DFT results

Task: estimate the PET-OMat-S (machine-learned potential) result for CoCuSn2 [P-3m1].
Answer: volume per atom 18 Å^3/atom

Task: estimate the HSE06 result for Ba2La4SO7 [R3m, #160].
Answer: calculated VBM–CBM gap 4.7 eV

Q: What does HISS give for HgAs2 [Pna21]?
A: The calculated VBM–CBM gap is 1.2 eV.

Task: estimate the r2SCAN result for Cd3HgSe2Te2 [P3m1, #156].
Answer: calculated VBM–CBM gap 0.2 eV